compound  case  method  remark  surface stress along the cell's 5.01 Å edge (positive if tensile) [N/m]  surface stress perpendicular to the cell's 5.01 Å edge (positive if tensile) [N/m]  magnitude of the shear surface stress along the cell's 5.01 Å edge [N/m]
substrate-free HfO2 film with a thickness of 8 cation layers, cut parallel to the (101) plane of the polar Pca21 crystal  polar axis c, 1×2 cell, with 1 × (O²⁻ added on the positive face and O²⁻ taken off on the negative face) per 73 Å² cell  r2SCAN+rVV10  not checked against measurements  -1.63  4.21  0.59